According to rVV10, Hf₂TiSnS₈ [C2/m] has a bulk modulus of 38 GPa.

At the PET-OMat-S (machine-learned potential) level, In₇Al₂₈As₁₂S₂Sb₂₁ [P1] (near pair) shows an interaction energy of the pair (negative for attraction) of 0.128 eV.

According to r2SCAN+D3(BJ), Hf₄CuZn₃ [P4/mmm] has a formation energy of -0.2 eV per atom.

At the HSE06 hybrid DFT level, RbAgI₂ [I4̄m2] shows a lattice constant a of 4.578 Å, a lattice constant c of 15.33 Å, a density of 4.620 g/cm³, a mean distance to the nearest neighbour of 3.119 Å and a shortest distance between two atoms of 2.873 Å.

At the SOGGA level, Cs2ThI6 [P-3m1] (remark: doubtful: it includes the strain energy of another functional's geometry) shows a formation energy of -1.6 eV per atom.

At the r2SCAN+rVV10 level, Ir substituting for Fe (8-fold site) in Fe5Si3 [P63/mcm] (1 in 20) (remark: doubtful: the cells may differ in a second way, such as a distortion that only some of them made, so their differences needn't come from the stated change) shows a density of states within about 0.4 eV of the Fermi level of 0.653 states/eV per atom, a spin polarisation near the Fermi level of -59.17 %, a net spin moment of the cell of 36.08 μB and a largest spin moment on one atom of 2.305 μB.

According to DFT-LDA, the (100) surface of MgS [P42/mnm] (10.2 Å film) has an electron affinity of 3.2 eV.

At the HSE06 hybrid DFT level, the (11-20) surface of Hf2WTiC4 [R3m] (4.7 Å film) shows a density of states within about 0.2 eV of the Fermi level of 0.290 states/eV per atom.

According to r2SCAN meta-GGA, the (010) surface of PbCdSnTe₃ [Imm2] (thickness t = 9.4 Å) has an ionization potential of 4.4 eV.

According to rVV10, substitutional lanthanum on the tantalum site (La_Ta) in 1T-TaS₂ [P3̄m1] (substitution level 1/9) has a density of states within about 0.4 eV of the Fermi level of 0.491 states/eV per atom.

At the r2SCAN meta-GGA level, a neutral Co-on-Al antisite (11-fold site) in Sc3Co2Al4 [P-6] (27-atom cell) shows a density of states within about 0.4 eV of the Fermi level of 0.628 states/eV per atom, a spin polarisation near the Fermi level of -12.63 %, a net spin moment of the cell of 2.689 μB and a largest spin moment on one atom of 1.287 μB.

According to vdW-DF3-opt1, VPd₂Cu [P4/mmm] has a volume of 13 Å³ per atom.